Computed values

* Ga2Pd2PtRh (space group Pmc21, #26), (110) surface, 3.6 Å slab: DFT-r2SCAN average nearest-neighbor distance ⟨dNN⟩ 2.486 angstrom, film thickness measured between the outermost atomic centers 2.519 angstrom, smallest interatomic separation 2.442 angstrom
* Cu3Si, (0001) film, about 8 Å thick, with Ag for the outermost Cu: DFT-PBEsol average nearest-neighbor distance ⟨dNN⟩ 2.535 angstrom, thickness excluding van der Waals radii 6.889 angstrom, distance from a substituted site to the nearest host atom in the film 2.581 angstrom
* Ti4Nb4Ir (space group I4/mmm), (110) surface, 13.6 Å film: DFT-r2SCAN average nearest-neighbor distance ⟨dNN⟩ 2.688 angstrom, film thickness measured between the outermost atomic centers 11.44 angstrom, smallest interatomic separation 2.584 angstrom
* Ni2HoGe2 (space group I4/mmm, #139), (100) surface, 4.0 Å slab: DFT-PBEsol (remark: not the ground state) average nearest-neighbor distance ⟨dNN⟩ 2.378 angstrom, film thickness measured between the outermost atomic centers 2.627 angstrom, smallest interatomic separation 2.299 angstrom
* epsilon1-Cu3Ge, (100) surface, 10.4 Å slab: DFT-r2SCAN average nearest-neighbor distance ⟨dNN⟩ 2.571 angstrom, film thickness measured between the outermost atomic centers 8.630 angstrom, smallest interatomic separation 2.557 angstrom
* BiInO2 (space group R-3m, #166), (11-20) surface, 8.4 Å slab: DFT-r2SCAN average nearest-neighbor distance ⟨dNN⟩ 2.183 angstrom, film thickness measured between the outermost atomic centers 6.696 angstrom, smallest interatomic separation 2.037 angstrom
* RhTi2C (space group R-3m, #166), (11-20) surface, 5.9 Å slab: DFT-r2SCAN average nearest-neighbor distance ⟨dNN⟩ 2.175 angstrom, film thickness measured between the outermost atomic centers 4.500 angstrom, smallest interatomic separation 2.041 angstrom
* SbTeSe (space group C2/m, #12), (100) surface, 12.5 Å slab: DFT-r2SCAN average nearest-neighbor distance ⟨dNN⟩ 2.749 angstrom, film thickness measured between the outermost atomic centers 10.05 angstrom, smallest interatomic separation 2.633 angstrom
* RbTl2F7 (space group Cmmm), (100) surface, 3.4 Å film: DFT-HSE06 average nearest-neighbor distance ⟨dNN⟩ 2.221 angstrom, film thickness measured between the outermost atomic centers 2.860 angstrom, smallest interatomic separation 2.059 angstrom
* Co3Ru2 (space group Immm, #71), (001) surface, 12.6 Å slab: DFT-r2SCAN average nearest-neighbor distance ⟨dNN⟩ 2.465 angstrom, film thickness measured between the outermost atomic centers 11.30 angstrom, smallest interatomic separation 2.425 angstrom
* ordered Ge0.5Si0.5O2 (space group P-421m, #113), (001) surface, 16.7 Å slab: DFT-r2SCAN average nearest-neighbor distance ⟨dNN⟩ 1.791 angstrom, film thickness measured between the outermost atomic centers 15.46 angstrom, smallest interatomic separation 1.741 angstrom
* AlAgPdHf (space group F-43m, #216), (110) surface, 9.1 Å slab: DFT-r2SCAN average nearest-neighbor distance ⟨dNN⟩ 2.640 angstrom, film thickness measured between the outermost atomic centers 8.210 angstrom, smallest interatomic separation 2.510 angstrom
* B5P2AsSb2 (space group Imm2, #44), (010) surface, 6.8 Å slab: DFT-r2SCAN average nearest-neighbor distance ⟨dNN⟩ 2.019 angstrom, film thickness measured between the outermost atomic centers 6.105 angstrom, smallest interatomic separation 1.885 angstrom
* ordered Li3As0.5Sb0.5 (space group P-6m2, #187), (11-20) surface, 6.7 Å slab: DFT-PBEsol average nearest-neighbor distance ⟨dNN⟩ 2.562 angstrom, film thickness measured between the outermost atomic centers 4.836 angstrom, smallest interatomic separation 2.461 angstrom
* CuUBa2O6 (space group I4/m, #87), (100) surface, 8.5 Å slab: DFT-PBEsol average nearest-neighbor distance ⟨dNN⟩ 2.065 angstrom, film thickness measured between the outermost atomic centers 7.769 angstrom, smallest interatomic separation 1.800 angstrom
* La4In2O (space group I4/mmm), (100) surface, 7.3 Å film: DFT-r2SCAN average nearest-neighbor distance ⟨dNN⟩ 2.866 angstrom, film thickness measured between the outermost atomic centers 5.487 angstrom, smallest interatomic separation 2.427 angstrom
* Ti4HfC2N3 (space group C2/m, #12), (001) surface, 4.8 Å slab: DFT-r2SCAN average nearest-neighbor distance ⟨dNN⟩ 1.998 angstrom, film thickness measured between the outermost atomic centers 3.961 angstrom, smallest interatomic separation 1.929 angstrom
* BiCuCa (space group F-43m, #216), (110) surface, 7.0 Å slab: DFT-PBEsol average nearest-neighbor distance ⟨dNN⟩ 2.745 angstrom, film thickness measured between the outermost atomic centers 5.458 angstrom, smallest interatomic separation 2.578 angstrom
* CuScY (space group P4/nmm, #129), (101) surface, 11.1 Å slab: DFT-r2SCAN average nearest-neighbor distance ⟨dNN⟩ 2.680 angstrom, film thickness measured between the outermost atomic centers 9.455 angstrom, smallest interatomic separation 2.564 angstrom
* MnBaP (space group P4/nmm, #129), (100) surface, 5.7 Å slab: DFT-PBEsol average nearest-neighbor distance ⟨dNN⟩ 2.523 angstrom, film thickness measured between the outermost atomic centers 4.290 angstrom, smallest interatomic separation 2.219 angstrom
* Ag3SiTe4 (space group I-42m, #121), (100) surface, 12.3 Å slab: DFT-r2SCAN average nearest-neighbor distance ⟨dNN⟩ 2.643 angstrom, film thickness measured between the outermost atomic centers 12.10 angstrom, smallest interatomic separation 2.495 angstrom
* AlZr3N (space group Cmcm, #63), (110) surface, 12.8 Å slab: DFT-r2SCAN average nearest-neighbor distance ⟨dNN⟩ 2.340 angstrom, film thickness measured between the outermost atomic centers 11.69 angstrom, smallest interatomic separation 2.063 angstrom
* hexagonal ZrO (space group P-62m), (10-11) surface, 5.2 Å film: DFT-r2SCAN average nearest-neighbor distance ⟨dNN⟩ 2.098 angstrom, film thickness measured between the outermost atomic centers 4.401 angstrom, smallest interatomic separation 2.035 angstrom
* Hf2TiC2 (space group C2/m), (001) surface, 5.9 Å film: DFT-r2SCAN average nearest-neighbor distance ⟨dNN⟩ 2.096 angstrom, film thickness measured between the outermost atomic centers 4.535 angstrom, smallest interatomic separation 1.933 angstrom
* CdK2GeSe4 (space group I-4, #82), (100) surface, 11.3 Å slab: DFT-HSE06 average nearest-neighbor distance ⟨dNN⟩ 2.622 angstrom, film thickness measured between the outermost atomic centers 10.31 angstrom, smallest interatomic separation 2.281 angstrom
* GaPt2Mg (space group P63/mmc, #194), (11-20) surface, 10.6 Å slab: DFT-r2SCAN average nearest-neighbor distance ⟨dNN⟩ 2.591 angstrom, film thickness measured between the outermost atomic centers 8.377 angstrom, smallest interatomic separation 2.519 angstrom
* L12 Rh3V, (111) surface, 8.7 Å slab: DFT-r2SCAN average nearest-neighbor distance ⟨dNN⟩ 2.497 angstrom, film thickness measured between the outermost atomic centers 6.476 angstrom, smallest interatomic separation 2.482 angstrom
* AgScTe2O8 (space group Cmmm, #65), (100) surface, 10.1 Å slab: DFT-r2SCAN average nearest-neighbor distance ⟨dNN⟩ 1.969 angstrom, film thickness measured between the outermost atomic centers 9.039 angstrom, smallest interatomic separation 1.865 angstrom
* Hf2Y2N3 (space group C2/m, #12), (010) surface, 5.0 Å slab: DFT-r2SCAN average nearest-neighbor distance ⟨dNN⟩ 2.163 angstrom, film thickness measured between the outermost atomic centers 3.471 angstrom, smallest interatomic separation 2.052 angstrom
* Ni4CoFe (space group Pmm2, #25), (110) surface, 8.0 Å slab: DFT-r2SCAN average nearest-neighbor distance ⟨dNN⟩ 2.426 angstrom, film thickness measured between the outermost atomic centers 6.144 angstrom, smallest interatomic separation 2.397 angstrom
* ScAgSe2 (space group P212121), (100) surface, 4.0 Å film: DFT-HSE06 average nearest-neighbor distance ⟨dNN⟩ 2.647 angstrom, film thickness measured between the outermost atomic centers 2.560 angstrom, smallest interatomic separation 2.603 angstrom
* Ga2ZrSc2 (space group P4/mbm, #127), (100) surface, 11.4 Å slab: DFT-r2SCAN average nearest-neighbor distance ⟨dNN⟩ 2.787 angstrom, film thickness measured between the outermost atomic centers 10.27 angstrom, smallest interatomic separation 2.644 angstrom